{"compound": "diffusion of the interstitial H along the Σ7 (321)[-111] symmetric tilt grain boundary in diamond-cubic Si", "system": "in the 0 charge state", "method": "DFT-r2SCAN", "remark": "not checked against measurements", "energy of the segregated defect minus that of the same defect in bulk Si [eV]": -1.01}
{"compound": "Cu2O", "space_group": "Pn-3m", "system": "vacancy of O next to interstitial H, charge +1, D2d but nearly Td symmetry, local vibrational mode: the 2nd highest of 2", "method": "DFT-r2SCAN", "remark": "the H fills the vacancy", "mode frequency (harmonic) [cm-1]": 1238, "ω_harm (72-site cell, 1 k-point) [cm-1]": 1245, "ω_harm (defect H → D) [cm-1]": 883}
{"compound": "gas-phase abstraction TiCpCl3 + H → TiCpCl2 + HCl", "method": "transition-state theory with Eckart tunneling on ωB97M-V//ωB97X-D3(BJ)", "remark": "not checked against measurements", "log10 rate constant (cm3 molecule-1 s-1, 100 °C, high-P limit)": -14.7, "log10 rate constant (cm3 molecule-1 s-1, 200 °C, high-P limit)": -13.9, "log10 rate constant (cm3 molecule-1 s-1, 300 °C, high-P limit)": -13.4, "log10 rate constant (cm3 molecule-1 s-1, 400 °C, high-P limit)": -13.0}
{"compound": "amorphous HfO₂ with 6.7 OH/nm²", "system": "tetrakis(dimethylamido)hafnium adsorbed on a full inhibitor layer of methanesulfonic acid (bound by MeSO3H + OH* → CH3SO3* + H2O; 4.2 per nm²), cell footprint 1.19 nm²", "method": "r2SCAN+rVV10", "remark": "not checked against measurements; one patch of a glass that a learned potential made", "adsorption energy for molecular (undissociated) adsorption, negative if favorable [eV]": -0.93}
{"compound": "atomic N adsorbed on 4H-SiC(0001), with one H on each top Si atom", "system": "at an adsorbate coverage of 1.02 per square nanometre", "method": "ωB97M-V//r2SCAN+rVV10", "remark": "not checked against measurements; at best metastable, as a reacted form is lower in r2SCAN+rVV10; a bond of the surface opens", "adsorption energy, negative when adsorption is favourable [eV]": -1.72, "E_ads (vs. ½ N₂) [eV]": 3.29}
{"compound": "pre-reaction complex of the gas-phase protolysis TaF₅ + HCOOH → Ta(HCOO)F₄ + HF", "system": "spin-zero state", "method": "PW6B95-D3(BJ)//ωB97X-D3(BJ)", "remark": "not checked against measurements", "ΔH(298 K) relative to separated reactants [kJ mol⁻¹]": -105.1}
{"compound": "α-cristobalite SiO₂(101) slab bearing 4.9 single silanols (≡Si-OH) per square nanometer of surface", "system": "band of the O-H stretch of weakly hydrogen-bonded OH bonded to Si (the higher in wavenumber of 2 such; 2 modes per cell) at the reacting site after the step O-H* + HfCl4 → O-HfCl3* + HCl, cell covering 1.6 square nanometres", "method": "r2SCAN+rVV10", "remark": "not checked against measurements; the product may have lower forms", "IR intensity per cell with the field normal to the surface [km/mol]": 82}
{"compound": "gas-phase dissociation Hf(NMe2)3(OMe) → Hf(NMe2)2(OMe) + NMe2", "method": "PBE0-D3(BJ)//ωB97X-D3(BJ)", "remark": "not checked against measurements", "D_0 [eV]": 3.90}